Calculated properties

When an O dangling bond (backed by one Al) with added H near the interface of amorphous Al2O3 on monolayer MoS2 (distance from interface 2 into the amorphous Al2O3: 0.3 Å) is calculated with r2SCAN+rVV10 (remark: one site in one model; shallow levels aren't counted; a lower structure may be missing; a form with H as a separate proton is probably lower), the stable charge across the gap of monolayer MoS2 is 0.00 e.